DFT results

formula & system & theory & remark & Ru 3d5/2 binding energy shift relative to the substrate peak [eV] \\
\hline
bare RuAl(110) & surface Ru atom (bonded to H, 6 Al and 4 Ru, and to C and Pt of the adsorbate; 0.2 Å above the adsorbate-free surface's top heavy atom) beside reacted Pt(MeCp)Me3 (split into C8H12Pt (on Al and Ru), CH3 (on Al and Ru) and H (on Ru)), coverage 1.00 per nm² & PBEsol ΔSCF on r2SCAN+rVV10 geometries & its lab check passed, but had no case like this; other products may be lower & 0.55 \\